Calculated properties

Mg2AuGaSe4 (I-42m, #121), at 8 GPa by hybrid DFT (HSE06) => lowest optical phonon at the zone centre (negative if imaginary) -28.98 cm⁻¹
GaCl2I (C2/m, #12), at 4.5 GPa by HSE06+D3 => lowest optical phonon at the zone centre (negative if imaginary) 13.45 cm⁻¹
Fe3Ni2 (C2/m) by EAM (force field) => lowest optical phonon at the zone centre (negative if imaginary) 93.84 cm⁻¹
Mg6ZrO8 (Fm-3m, #225) by MACE-MPA-0 (machine-learned potential) => lowest optical phonon at the zone centre (negative if imaginary) 120.4 cm⁻¹
skippenite (Bi2Se2Te) (R-3m, #166), at 1.5 GPa by rev-vdW-DF2 => lowest optical phonon at the zone centre (negative if imaginary) 44.68 cm⁻¹, mean lattice thermal conductivity at 300 K 2.353 W/(m K), lattice thermal conductivity across the c axis at 300 K 2.647 W/(m K), lattice thermal conductivity along the c axis at 300 K 1.765 W/(m K), mean lattice thermal conductivity at 300 K with a single isotope of each element 2.371 W/(m K) [measured: Bi2Se2Te (R-3m): thermal conductivity 1.45 W/(m K) (n-type), thermal conductivity 1.45 W/(m K) (n-type, conductivity 8.3e4 S/m)]
TlSnBr3 (R-3), on the lattice of TlSnCl3 by rVV10 => lowest optical phonon at the zone centre (negative if imaginary) 31.69 cm⁻¹
C2HgN2 (I-42d) by r²SCAN+D3(BJ) => lowest optical phonon at the zone centre (negative if imaginary) 33.89 cm⁻¹
HRhS2 (Pmn21, #31), -1% (010) biaxial strain by BEEF-vdW => lowest optical phonon at the zone centre (negative if imaginary) 84.27 cm⁻¹
BaSrZnWO6 (F-43m) by DFT (r2SCAN) => lowest optical phonon at the zone centre (negative if imaginary) -66.39 cm⁻¹
NaIn2SbTe2 (I-4m2, #119) by DFT (PBEsol) => lowest optical phonon at the zone centre (negative if imaginary) 26.96 cm⁻¹
Al3BP3Sb (P3m1, #156), at 6 GPa by hybrid DFT (HSE06) => lowest optical phonon at the zone centre (negative if imaginary) 41.84 cm⁻¹
La3YO (Pm-3m), at 0.5 GPa by PET-OMat-S (machine-learned potential) => lowest optical phonon at the zone centre (negative if imaginary) 84.22 cm⁻¹